| Formula | Symmetry | Case | Theory | Density of states N(E) averaged over approximately EF ± 0.2 eV [states/eV per atom] | Spin polarization near the Fermi level [%] | Largest single-site spin moment (m_max) [Bohr magnetons] |
|---|---|---|---|---|---|---|
| FePd2Zn | P4/mmm | (110) surface, 5.9 Å film | PBEsol | 0.648 | -57.80 | 3.261 |